Computed values

Task: estimate the DFT (PBEsol) result for Zn5S2Se2Te in I-4m2 (+1% uniaxial strain along [001]) (remark: doubtful).
Answer: mean electronic relative permittivity 7.427 and long-wavelength refractive index (mean over directions) 2.725

Q: What does BLYP give for rock-salt potassium bromide in Fm-3m, cubic?
A: The mean electronic relative permittivity is 2.427, the long-wavelength refractive index (mean over directions) is 1.558 and the birefringence (extraordinary less ordinary index) is 0.000.
Measurements on it find an electronic permittivity of 2.3 (NaCl type, infrared reflectivity oscillator fit) and a refractive index of 1.5594 (fcc, at 589 nm).

Task: estimate the DFT (PBEsol) result for Ti2CO2 in I-4m2, tetragonal (under 9 GPa pressure) (remark: doubtful).
Answer: mean electronic relative permittivity 10.19

Task: estimate the DFT (LDA) result for Ba3BPO3 in P63/mmc (-1% biaxial strain in the (0001) plane).
Answer: mean electronic relative permittivity 5.319 and long-wavelength refractive index (mean over directions) 2.306

Q: What does DFT (PBE) give for ordered AlP0.5As0.5 in R3m, rhombohedral?
A: The mean electronic relative permittivity is 8.741.

Task: estimate the PBE+D3(BJ) result for AlN (aluminium nitride) in F-43m, cubic (ε_biax = -1.6% in the (110) plane).
Answer: mean electronic relative permittivity 4.542 and long-wavelength refractive index (mean over directions) 2.131
When unstrained AlN (wurtzite, P63mc) is measured, the refractive index is 2.15 (300 K, infrared). When unstrained AlN (zinc blende, F-43m) is measured, the electronic permittivity is 4.2.

Q: What does DFT (PBE) give for MgCdZnSe3 in P3m1, trigonal (cell parameters taken from MgCdZnS3)?
A: The mean electronic relative permittivity is 6.219 and the long-wavelength refractive index (mean over directions) is 2.494.

Q: What does PBE+U give for ordered Mg0.5Cd0.25Zn0.25O in P3m1, trigonal (under 6 GPa pressure) (remark: doubtful)?
A: The mean electronic relative permittivity is 4.048.

Q: What does DFT (LDA) give for Sr2HfGeO6 in Fm-3m, cubic?
A: The mean electronic relative permittivity is 4.338, the long-wavelength refractive index (mean over directions) is 2.083 and the birefringence (extraordinary less ordinary index) is 0.000.

Q: What does DFT (PBEsol) give for Cu2O in R-3m (remark: doubtful)?
A: The mean electronic relative permittivity is 4.782.
As measured, Cu2O (phase not stated) has an electronic permittivity of 6.46 (at 5 K or lower).

Task: estimate the PBEsol+D3(BJ) result for spinel magnesium gallium oxide in Fd-3m, cubic (under 6 GPa pressure).
Answer: mean electronic relative permittivity 3.658, long-wavelength refractive index (mean over directions) 1.913 and birefringence (extraordinary less ordinary index) 0.000
As measured, MgGa2O4 (spinel, Fd-3m) at ambient pressure has a refractive index of 1.869 (single crystal, at 800 nm, ellipsometry).

Task: estimate the RPBE+D3 result for GaBP2 in P-4m2 (on the lattice of AlBP2) (remark: doubtful).
Answer: mean electronic relative permittivity 10.66

Task: estimate the DFT (LDA) result for rock-salt RbH in Fm-3m.
Answer: mean electronic relative permittivity 3.053, long-wavelength refractive index (mean over directions) 1.747 and birefringence (extraordinary less ordinary index) 0.000

Task: estimate the PBE+D3(BJ) result for SbI3Cl8 in P-1, triclinic (uniaxially strained by -0.5% along [100]) (remark: doubtful).
Answer: mean electronic relative permittivity 4.569 and long-wavelength refractive index (mean over directions) 2.138

Task: estimate the DFT (PBE) result for YSc2InN4 in I-4m2, tetragonal (ε_biax = -1% in the (001) plane) (remark: doubtful).
Answer: mean electronic relative permittivity 10.56 and long-wavelength refractive index (mean over directions) 3.249

Task: estimate the PBE+D3(BJ) result for AgCl (silver monochloride) in F-43m, cubic (remark: doubtful).
Answer: mean electronic relative permittivity 3.792
Experiment gives AgCl (Fm-3m) an electronic permittivity of 3.97.